First-principles data

crystal & symmetry & system & theory & energy of formation [eV per atom] \\
\hline
CuIn5S8 & F-43m & - & r²SCAN+rVV10 & -0.75 \\
Ag40SnSi7O32 & Cm & - & HSEsol & -0.85 \\
Sc$_2$Co$_3$Al & R$\bar{3}$m, #166 & - & r²SCAN+rVV10 & -0.36 \\
Zr$_4$O$_5$N$_2$ & I4cm, #108 & spin-restricted & r²SCAN+rVV10 & -3.13 \\